Simulation summary

vdW-DF-cx predicts that BaCaZn (P4/nmm) (remark: doubtful: it includes the strain energy of another functional's geometry) has a formation enthalpy of -0.1 eV/atom.
DFT-r2SCAN predicts that Cd4HgS2Se3 (R3m) has a formation enthalpy of -0.7 eV/atom.